Computed values

ordered Mg₀.₅Hg₀.₅S [P3m1, #156], Al_Mg defect by r²SCAN with HSE06 band edges => transition level ε(+/0) measured from the VBM 1.71 eV, transition level ε(+/0) measured down from the CBM 0.02 eV